{"formula": "copper dialuminide", "sg": "#140", "case": "interstitial-interstitial C–O complex, theta phase, supercell of 96 atoms when defect-free", "xc": "r2SCAN", "remark": "not checked against measurements", "E_bind for the most energetically favourable geometry found (positive if bound) [eV]": 0.120}